## CsC2N3 (R3)
r2SCAN results
shear modulus: 31 GPa
modulus of elasticity in tension: 77 GPa

## Na2Be(CO3)2 (P-1)
r2SCAN+rVV10 results
shear modulus: 17 GPa
modulus of elasticity in tension: 42 GPa

## TlCuO (I4̄, tetragonal)
r2SCAN+rVV10 results
shear modulus: 12 GPa
modulus of elasticity in tension: 32 GPa

## NiMn(HF2)2F2 (P21/c)
r2SCAN+U results
shear modulus: 22.1 GPa
modulus of elasticity in tension: 50 GPa